Formula & System & Theory & Remark & Result \\
\hline
one Na atom on free-standing pristine graphene, at 6% biaxial tension & where it lands, in a periodic sheet of 72 atoms & r2SCAN+rVV10 & - & adatom-side work function 3.19 eV \\
N2O on Si(100)-(2×1) bearing a NH2–H pair on every dimer in the same-side (non-alternating) arrangement along the row & coverage 0.85 per nm², reacted: split into N2 (unbound) and O (on Si), 1 N-O bond opened & ωB97M-V//r2SCAN+rVV10 & not checked against measurements; other products may be lower & reactive adsorption energy from the gas (negative if exothermic) -5.60 eV \\